According to transition-state theory on ωB97M(2)//PBE0-D3(BJ), the gas-phase reaction TiCp(OiPr)3 → TiCpH(OiPr)2 + Me2CO (remark: not checked against measurements) has a log10 of the high-pressure-limit rate constant in s⁻¹ at 200 °C of -10.2, a log10 of the high-pressure-limit rate constant in s⁻¹ at 300 °C of -6.1 and a log10 of the high-pressure-limit rate constant in s⁻¹ at 400 °C of -3.3. According to r2SCAN+rVV10, the reaction O-H* + Si(nPr)(OMe)3 → O-Si(nPr)(OMe)2* + MeOH (first ligand exchange) on amorphous SiO2 with 4.1 OH per nm² (1.45 nm² cell) (remark: one patch of a glass that a learned potential made) has a zero-point correction to Ea from the adsorbed state of -0.04 eV, a difference in zero-point energy between the transition state and the separated reactants of -0.01 eV, a zero-point correction to E_ads before reaction of 0.03 eV and a zero-point energy correction to the reaction energy from the separated reactants to the separated products of -0.02 eV. At the LC-ωPBE-D3(BJ)/SMD//B3LYP-D4 level, the aqueous cleavage of the Si-H bond of Si(BH3⁻)(SiH3)(OH)-H (a cluster model of silicon with boron) by HF2⁻ (1 M etchant, +3 explicit H2O, direct reaction, no adduct formed) (remark: this method missed its lab check; continuum solvation is poor at so high a charge) shows a free energy of the pre-reaction complex with respect to the isolated reactants at 25 °C of 30.3 kJ/mol, an activation free energy ΔG‡ for Si–H scission with Si–F bond formation and H transfer at 25 °C (referenced to infinitely separated reactants) of 102.6 kJ/mol and a Gibbs free energy of the product complex relative to the separated reactants at 25 °C of -55.8 kJ/mol. At the r2SCAN+rVV10 level, layered hexagonal (held flat) ZnO (clamped to the wurtzite phase's (0001) plane at -1% biaxial strain) (remark: not checked against measurements) shows a total energy relative to the wurtzite-structure film of 313.3 meV per formula unit. At the ωB97M-V//ωB97X-D3(BJ) level, the SiF2Br⁺ + I + 2e⁻ channel in electron ionization of gaseous SiF2BrI (remark: not checked against measurements) shows a minimum energy thermochemically required for the reaction at 0 K of 11.53 eV. According to HSE06-D3(BJ)//r2SCAN+rVV10, the etch step (*Ge)2(*GeH)GeH + HF(g) + H2O(g) → (*Ge)2GeHF + *GeH2 + H2O(g) (HF breaking the Ge-Ge dimer bond, with H2O as the proton's relay) on germanium (100) surface in the 2×1 reconstruction with one hydrogen atom at each end of every dimer (simulation box with 1.28 nm² in-plane area) (remark: its k-points omit Γ, so the gap may be too wide) has a slab LUMO energy vs. vacuum after reaction, with any gas-phase product removed of -3.50 eV. According to DD-RSH-CAM, a boron substitutional on arsenic in monoclinic As2Se3 (C2/m) (Wyckoff position 4i, 6-fold coordinated by Se, average bond length 2.69 Å) (remark: a charge may not be stable; this method missed its lab check) has a charge-state transition level (0/2-) referenced to the VBM of 0.83 eV and a charge-state transition level (0/2-) under the CBM of 0.10 eV. According to DD-PBE0, hydrogen interstitial (H_i) in a-In-Ga-Zn-O with In:Ga:Zn = 2:1:1 (N = 171 atoms, sample 4) (remark: a learned potential made the glass; the activation energy is too high, to judge by measurements) has a percolation barrier for migration, referenced to the deepest site, charge +1 of 1.15 eV. According to HSE06//r2SCAN+rVV10, 4H-SiC(0001), with one OH on each top Si atom (periodic surface cell, 0.98 nm² in area) (remark: on the hexagonally stacked one of this polytype's two terraces) has an Ev of the slab's upper half relative to E_vac of -6.44 eV and a conduction band edge of the slab's upper half on the absolute (vacuum) scale of -2.91 eV. At the r²SCAN level, the superlattice extrinsic stacking fault on (111) in Pt3Ti (Pm-3m) (with a shift of 1/3[-1-12] on each of two neighbouring planes) (remark: this method missed its lab check) shows a fault energy per unit area of -78.2 mJ/m². At the rev-vdW-DF2 level, the band of the symmetric N-H stretch of NH2 bonded to Si (4 modes per cell) at the reacting site before the step N-H* + HfCl4 → N-HfCl3* + HCl on NH2/H-terminated Si(100)-(2×1) (one of each per dimer, all NH2 on the same side of the dimer row) (computational cell 1.2 nm² in area) (remark: not checked against measurements) shows an IR intensity per cell with the field normal to the surface of 10 km/mol. At the LAK on r2SCAN geometries level, a Ga atom (bonded to 4 O at 1.79 to 1.90 Å) (the higher in coupling of 2 such) in amorphous In-Ga-Zn oxide (In:Ga:Zn = 3:2:1) (defect-free, quenched sample 1) (remark: such values missed their lab check; a learned potential made the glass) shows a C_Q(⁷¹Ga) of 16.9 MHz. At the transition-state theory on RPBE//r2SCAN+rVV10 level, the etch step *RuO2 + *Cl → RuO2Cl(g) (the Ru is an adatom, and takes Cl from the terrace) on Ru(0001) with a terrace Cl coverage of 4.0 nm⁻² (periodic surface cell, 1.01 nm² in area) (remark: not checked against measurements; a higher saddle may lie on the way; the products lie above the transition state) shows a log10 k for crossing the barrier at 25 °C (k in s⁻¹) of 5.7, a log10 k for crossing the barrier at 250 °C (k in s⁻¹) of 8.8 and a log10 k for crossing the barrier at 600 °C (k in s⁻¹) of 10.5. According to transition-state theory on rev-vdW-DF2//r2SCAN+rVV10, the reaction O-H* + HfCpCl3 → O-HfCl3* + CpH (HfCpCl3 = trichloro(cyclopentadienyl)hafnium) at a full inhibitor layer of (dimethylamino)trimethylsilane (bound by SiMe3(NMe2) + H* → SiC3H9* + C2H7N; 2.5 per nm²), less one molecule per cell, on a-HfO2 slab with 6.7 surface OH per nm² (1.19 nm² slab cell, gas phase at 10 Pa) (remark: not checked against measurements; one patch of a glass that a learned potential made; with estimated vibrations) has a log10 of the rate constant from the adsorbed state in s⁻¹ at 250 °C of 3.4. According to r²SCAN, fcc Cu(110) roughened by a two-layer-high mound of about one monolayer of its own atoms (slab cell with in-plane area A = 108 Å^2) (remark: not checked against measurements) has a share of surface-reflected electrons that conserve k∥ of 0.31 and an interband reflection probability of electrons of 0.00. At the rev-vdW-DF2 level, CH4(ads) on Al3Sc(111) with Al/Sc termination (remark: this method missed its lab check) shows a binding energy to the surface (negative if bound) of -0.19 eV. At the RPBE level, hexagonal PtSbSr (P-6m2) (remark: without dispersion, so weakly bound layers or chains may lie too far apart) shows an a-axis lattice constant of 4.597 Å and a unit-cell edge length c of 4.659 Å. Measurements on it find a = 4.504, c = 4.507 Å (ordered AlB2 type). At the r²SCAN level, interstitial H in InGaZnO4 (P2/m) (Ga and Zn ordered in rows, charge +1, C1 but nearly Cs symmetry, atom: the defect's H, with 1 O as neighbours) shows a largest principal self-force constant with all other atoms frozen of 46.8 eV/Å², an on-site force constant along the intermediate principal axis (all other atoms fixed) of 2.58 eV/Å², a self-force constant along the softest principal axis with the rest of the lattice frozen of 1.65 eV/Å² and a harmonic zero-point energy difference (H minus D) of 89 meV. At the binary-encounter-Bethe (BEB) theory on Hartree-Fock orbitals with an ωB97M-V threshold level, gaseous Sn(NEtMe)3 (name: tris(ethylmethylamido)tin) (remark: not checked against measurements) shows a Maxwellian electron-impact ionization rate coefficient at Te = 2 eV of 1.3e-15 m³/s, a Maxwellian electron-impact ionization rate coefficient at Te = 3 eV of 8e-15 m³/s, a Maxwellian electron-impact ionization rate coefficient at Te = 5 eV of 4.7e-14 m³/s and a Maxwellian electron-impact ionization rate coefficient at Te = 10 eV of 2.4e-13 m³/s. According to RPBE//rev-vdW-DF2, the CH3CH(CH)O–TiSi2(131) adsorption system (Strukturbericht C54 substrate, Si/Ti termination, Miller indices in the a < b < c setting) (remark: the same calculation in rev-vdW-DF2 missed its lab check) has a ΔEf (vs. CH4(g), H2O(g), H2(g)) of 2.55 eV. At the transition-state theory on rev-vdW-DF2//r2SCAN+rVV10 level, the reaction CH3* + H* → CH4(g) (recombinative desorption) at two neighbouring rebonded atoms at a step's foot (Ge-CH3 and Ge-H) on otherwise chlorine-terminated Si(001) 2x1 surface with rebonded SB-type steps (slab model with a 4.73 nm² lateral cell) (remark: r2SCAN+rVV10 missed its lab check on barriers; a state with two lone dangling bonds may have a lower, spin-polarized form) shows a log10 k (k in s⁻¹) at 400 °C of -2.5, a log10 k (k in s⁻¹) at 600 °C of 1.1, a log10 k (k in s⁻¹) at 800 °C of 3.4 and a log10 k (k in s⁻¹) at 1000 °C of 5.0. At the PBEsol on HSE06 geometries level, a lithium substitutional on indium in cubic In2O3 (charge -1, spin 1/2, on the In site with 6 O at a mean 2.19 Å, about C1 symmetry, nucleus: In with 6 O at 2.09 to 2.28 Å, 2.28 Å from the atom with the most spin) (remark: this charge is never the stable one) shows a CQ(¹¹⁵In) of 160 MHz and an integrated spin magnetization in the atom's Voronoi volume of -0.005 electrons. According to RPBE//rev-vdW-DF2, the decomposition step of surface-bound cyclic C(CH2CH3)(SiI2)CHCHCHCH to cyclic C(CH2CH3)(SiI)CHCHCHCH plus adsorbed I on Ni/Si-terminated NiSi(111) (remark: not checked against measurements) has a reaction energy for separately adsorbed reactants and products of -0.60 eV. At the r2SCAN+rVV10 level, a Pca2_1 ZrO2 (110) slab in vacuum (8 cation layers) (pristine surfaces, 2×1 in-plane supercell, bulk polarization along c) (remark: not checked against measurements) shows a ⟨M–O⟩ bond length of 2-coordinated surface O atoms of 2.01 Å, a mean Bader charge qB of μ_2-O at the surface of -1.26 e, a ⟨M–O⟩ bond length of 3-coordinated surface O atoms of 2.12 Å and a mean Bader charge qB of μ_3-O at the surface of -1.32 e.